{"formula": "Ga4As3P", "sg": "P-43m", "xc": "RPBE+D3", "volume [Å³ per atom]": 23.0}
{"formula": "In₃AsSb₂", "sg": "P3m1", "case": "lattice parameters set to Ga₃AsSb₂ values", "xc": "DFT (PBEsol)", "mean distance to the nearest neighbour [Å]": 2.571, "mean distance from the In site to its 4 nearest neighbours [Å]": 2.587}
{"formula": "Pb3HfZrTiO9", "sg": "P3m1", "case": "+2% biaxial strain in the (0001) plane", "xc": "revPBE", "volume [Å³ per atom]": 14.7}
{"formula": "SnP", "sg": "P6₃/mmc", "case": "initialized in the wurtzite phase", "xc": "r2SCAN meta-GGA", "remark": "doubtful: it includes the strain energy of another functional's geometry", "energy relative to the I4mm structure [meV/atom]": 72.33}